| compound | space group | functional | result | measured |
|---|---|---|---|---|
| Bi1 La3 O2 S4 | P2$_1$/m | r²SCAN+rVV10 | density 5.49 g/cm3; signed distance to the hull of all other phases (positive above) 71 meV/atom; cohesive energy (E$_{coh}$) 5.74 eV atom⁻¹ | - |
| gallium aluminum tungsten oxide (GaAlW$_3$O$_{12}$) | P2$_1$3 | r²SCAN | density 4.89 g/cm3; signed distance to the hull of all other phases (positive above) 34 meV/atom; cohesive energy (E$_{coh}$) 6.18 eV atom⁻¹ | - |
| intermetallic Pt$_3$CuAg$_2$ | P-3m1 | r²SCAN+rVV10 | density 15.94 g/cm3; signed distance to the hull of all other phases (positive above) 5 meV/atom; cohesive energy (E$_{coh}$) 4.91 eV atom⁻¹; DOS(E$_F$) 0.38 per eV per atom | - |
| CaRhH3 | Pm-3m | r²SCAN | density 5.04 g/cm3; cohesive energy (E$_{coh}$) 3.56 eV atom⁻¹; DOS(E$_F$) 0.167 per eV per atom | - |
| KTi2NbN4 | P21/m | r²SCAN | density 5.12 g/cm3; signed distance to the hull of all other phases (positive above) 97 meV/atom; cohesive energy (E$_{coh}$) 5.85 eV atom⁻¹; DOS(E$_F$) 0.25 per eV per atom | - |
| kagome iron monostannide | - | r²SCAN | density 7.89 g/cm3; signed distance to the hull of all other phases (positive above) 69 meV/atom; cohesive energy (E$_{coh}$) 3.89 eV atom⁻¹; DOS(E$_F$) 0.45 per eV per atom | - |
| potassium hafnium tantalum nitride (KHf$_2$Ta$_3$N$_6$) | P-6m2 | r²SCAN | density 11.92 g/cm3; signed distance to the hull of all other phases (positive above) 150 meV/atom; cohesive energy (E$_{coh}$) 6.85 eV atom⁻¹; DOS(E$_F$) 0.13 per eV per atom | - |
| monoclinic cupric oxide | - | r²SCAN+U+rVV10 | density 6.46 g/cm3; signed distance to the hull of all other phases (positive above) -142 meV/atom | density = 6.509 g/cm³ (tenorite, 299 K, X-ray density) |